Simulation summary

Compound  Case  Functional  Remark  Result
amorphous Si3N4 surface with 4.3 NH2 nm⁻² and 4.3 NH nm⁻²  reaction N-H* + CCTBA → N-Co2(CO)6(C6H10·H)* (with further changes of bonds; CCTBA = dicobalt hexacarbonyl tert-butylacetylene), slab cell with a surface area of 1.16 nm²  rev-vdW-DF2//r2SCAN+rVV10  not checked against measurements; its edge-sharing tetrahedra may be unusually reactive; one patch of a glass that a learned potential made; other bonds change too; the slab has a lower form  energy change of reaction from isolated reactants to adsorbed products -0.10 eV
bare NiAl(110)  reaction C4H9S* → C4H9* + S* at a full inhibitor layer of butanethiol (bound by BuSH → C4H9S* + ½ H2; 6.5 per nm²), 0.92 nm² cell  r2SCAN+rVV10  this method missed its lab check on layers' densities and losses  energy barrier 1.06 eV